1. ordered In₀.₇₅Ga₀.₂₅Te [Pm, monoclinic]: PET-MAD-S 1.6+D3(BJ) (machine-learned potential) lowest optical phonon frequency at Γ (imaginary shown as negative) 35.29 cm⁻¹
2. Al₂LuYO₆ [P-3m1, trigonal], (0001) plane strained biaxially by +1%: GGA-PBE strain along the (0001) plane normal -1.019 %
3. WMoReS₉ [P3m1, trigonal]: r²SCAN volume per atom 27.0 A^3/atom
4. Zr₂PbBaO₆ [I4mm, tetragonal], (001) plane strained biaxially by -1.6%: GGA-PBEsol computed smallest direct gap 3.521 eV
5. ZnTe [F-43m], +1.2% biaxial strain in the (001) plane: revPBE+D3(BJ) strain energy per atom 1.297 meV/atom, mean biaxial stress (tension positive) 0.712 GPa
6. Cu₁₁LaEuMg [Pmc2₁, orthorhombic]: PBE+U a-axis length 5.228 Å, unit-cell parameter b 10.38 Å, cell parameter along the c axis 8.226 Å
7. ScCuPCl [R3m, rhombohedral]: PBE+D3(BJ) mass density 3.444 g/cm³, mean nearest-neighbour distance 2.371 Å, a-axis length 3.775 Å, cell parameter along the c axis 20.50 Å, average nearest-neighbor distance at the 4-coordinate P site 2.290 Å
8. ordered CrSe₀.₅Te₀.₅ [Amm2, orthorhombic], (100) plane strained biaxially by -1.5%: DFT-LDA N(E) within ~0.4 eV of EF 0.671 states/eV per atom, maximum local spin moment 3.624 Bohr magnetons
9. Al₂Y₃InN₆ [P3m1, trigonal]: PET-OMAD-S (machine-learned potential) lowest optical phonon frequency at Γ (imaginary shown as negative) 29.91 cm⁻¹
10. NaCaAsO4 [Pnma], +4.5% biaxial strain in the (001) plane: GGA-PBEsol computed E_gap 3.46 eV
11. L12 SnPt₃ [Pm-3m, cubic]: DFT-LDA N(E) within ~0.2 eV of EF 0.299 states/eV per atom, mean Fermi velocity ⟨vF⟩ 2.986 10⁵ m/s
12. VMoTe4, sheet: GGA-PBE mean nearest-neighbour distance 2.718 Å, thickness excluding van der Waals radii 4.141 Å, a-axis length 3.323 Å, unit-cell parameter b 6.404 Å, average nearest-neighbor distance at the 8-coordinate V site 2.771 Å